Crystal & Space group & Case & Method & Remark & Result \\
\hline
tetragonal BaSrSn2N4 & I-4 & +1% [110] uniaxial strain, lateral dimensions fixed & PBEsol & - & strain energy Es 0.785 meV atom⁻¹; axial stress under uniaxial loading (tensile positive) 1.438 GPa \\
monoclinic TeSe2 & C2/m & under uniaxial strain of +1% in the [001] direction & r2SCAN+D4 & - & strain energy Es 0.345 meV atom⁻¹; axial stress under uniaxial loading (tensile positive) 0.351 GPa \\
tetragonal K2CdSnS4 & I-42m & +1% (110) biaxial strain & PBEsol & - & strain energy Es 0.946 meV atom⁻¹; mean in-plane stress (negative in compression) 0.602 GPa \\
Tl3In2Cl2Br3 & Cm & +1.2% biaxial strain in the (001) plane & LDA & - & strain energy Es 0.611 meV atom⁻¹; mean in-plane stress (negative in compression) 0.257 GPa \\
rhombohedral Ba4N2HBr & R-3m & +1.5% (0001) biaxial strain & PBEsol & - & strain energy Es 2.730 meV atom⁻¹; mean in-plane stress (negative in compression) 1.124 GPa \\
orthorhombic ordered Sn0.6Si0.4 & Imm2 & under uniaxial strain of +1% in the [010] direction & HSE06 & - & strain energy Es 0.872 meV atom⁻¹; axial stress under uniaxial loading (tensile positive) 0.979 GPa \\
cubic CuAl & Pm-3m & +2.4% (001) biaxial strain, out-of-plane dimension fixed & rSCAN & doubtful & strain energy Es 9.908 meV atom⁻¹ \\
orthorhombic ordered Si0.5Sn0.5 & Imm2 & under uniaxial strain of -1.5% in the [001] direction & GFN1-xTB (tight binding) & - & strain energy Es 0.904 meV atom⁻¹; axial stress under uniaxial loading (tensile positive) -0.659 GPa \\
cubic aluminum orthovanadate (AlVO4) & F-43m & -2% (001) biaxial strain & LDA & - & strain energy Es 3.669 meV atom⁻¹; mean in-plane stress (negative in compression) -1.430 GPa \\
monoclinic Co2NiSi3P6 & C2 & -2.4% (010) biaxial strain & SevenNet-0 (machine-learned potential) & doubtful: it relaxed to a cell whose proportions differ from the given one's by over 8% & strain energy Es 6.645 meV atom⁻¹; mean in-plane stress (negative in compression) -2.510 GPa \\
L12 CrNi3 & - & under uniaxial strain of +2% in the [001] direction & HSE06 & doubtful & strain energy Es 3.003 meV atom⁻¹; axial stress under uniaxial loading (tensile positive) 1.042 GPa \\
rhombohedral CdGaSbS & R3m & -2.4% (11-20) biaxial strain, out-of-plane dimension fixed & PBEsol & - & strain energy Es 15.70 meV atom⁻¹; mean in-plane stress (negative in compression) -3.539 GPa \\
orthorhombic PbSi3CGe3 & Pmm2 & +3.6% (100) biaxial strain, out-of-plane dimension fixed & HSE06 & - & strain energy Es 32.93 meV atom⁻¹; mean in-plane stress (negative in compression) 6.633 GPa \\
BaTiO3 & Amm2 & +1.12% shear strain between [100] and [001] & rigid-ion Morse (force field) & doubtful & strain energy Es 0.655 meV atom⁻¹; shear stress σs 1.462 GPa \\
orthorhombic ordered Zn0.5Cd0.5At2 & P2221 & sheared by +5.4% between the [010] and [001] axes & PBEsol & - & strain energy Es 3.431 meV atom⁻¹; shear stress σs 0.500 GPa \\
CaAgRhH6 & F-43m & -1.5% uniaxial strain along [001] & r2SCAN & - & strain energy Es 0.496 meV atom⁻¹; axial stress under uniaxial loading (tensile positive) -1.109 GPa \\
La2Ge2Se & R-3m & +1.5% shear strain between [0001] and [11-20] & PET-OMat-S (machine-learned potential) & - & strain energy Es 0.743 meV atom⁻¹; shear stress σs 0.599 GPa \\
orthorhombic YTeBr & Pmmn & -1% (001) biaxial strain & r2SCAN+rVV10 & - & strain energy Es 2.071 meV atom⁻¹; mean in-plane stress (negative in compression) -0.952 GPa \\
tetragonal RbKCaH4 & I4mm & sheared by +1.8% between the [001] and [100] axes & LDA & - & strain energy Es 0.197 meV atom⁻¹; shear stress σs 0.194 GPa \\
LiNbO3-type MgTiO3 & R3c & +2% uniaxial strain along [11-20] & rigid-ion Morse (force field) & - & strain energy Es 3.428 meV atom⁻¹; axial stress under uniaxial loading (tensile positive) 5.372 GPa \\
AgPbSeF & P4/nmm & -1.5% biaxial strain in the (001) plane, other dimensions held & r2SCAN & - & strain energy Es 4.528 meV atom⁻¹; mean in-plane stress (negative in compression) -2.479 GPa \\
trigonal AcScTeO6 & P312 & +2% [0001] uniaxial strain, lateral dimensions fixed & MACE-MPA-0+D3(BJ) (machine-learned potential) & - & strain energy Es 2.828 meV atom⁻¹; axial stress under uniaxial loading (tensile positive) 3.057 GPa \\
thortveitite (scandium pyrosilicate) & - & -1.5% (100) biaxial strain & PET-OMat-S (machine-learned potential) & - & strain energy Es 4.083 meV atom⁻¹; mean in-plane stress (negative in compression) -3.703 GPa \\
zinc-blende gallium mononitride & F-43m & -2.4% (001) biaxial strain & r2SCAN & - & strain energy Es 12.06 meV atom⁻¹; mean in-plane stress (negative in compression) -7.057 GPa \\
hexagonal YPdP & P63/mmc & +1% (0001) biaxial strain & HISS & - & strain energy Es 3.809 meV atom⁻¹; mean in-plane stress (negative in compression) 3.187 GPa \\
rhombohedral Li2AgBiBr6 & R3 & +2% (0001) biaxial strain & r2SCAN & - & strain energy Es 2.737 meV atom⁻¹; mean in-plane stress (negative in compression) 0.775 GPa \\
orthorhombic CsRbSbF5 & Amm2 & -1.6% (100) biaxial strain & PBEsol & - & strain energy Es 0.822 meV atom⁻¹; mean in-plane stress (negative in compression) -0.420 GPa \\
orthorhombic ordered Sc0.75In0.25N & Pmmm & +2.4% (010) biaxial strain, out-of-plane dimension fixed & PBEsol & - & strain energy Es 18.34 meV atom⁻¹; mean in-plane stress (negative in compression) 10.04 GPa \\
Ba2BiTaO6 & C2/m & +3% biaxial strain in the (100) plane & PET-OMat-S (machine-learned potential) & - & strain energy Es 21.67 meV atom⁻¹; mean in-plane stress (negative in compression) 6.700 GPa \\
monoclinic Pd2Cl5F3 & Cm & -3.6% (001) biaxial strain & WC & - & strain energy Es 11.29 meV atom⁻¹; mean in-plane stress (negative in compression) -2.818 GPa \\
2H-SiC & P63mc & +0.8% biaxial strain in the (11-20) plane & r2SCAN & - & strain energy Es 2.367 meV atom⁻¹; mean in-plane stress (negative in compression) 4.536 GPa \\
fluorite-type lutetium dihydride & - & sheared by +1.5% between the [001] and [110] axes & PET-OMat-S (machine-learned potential) & - & strain energy Es 0.648 meV atom⁻¹; shear stress σs 1.255 GPa \\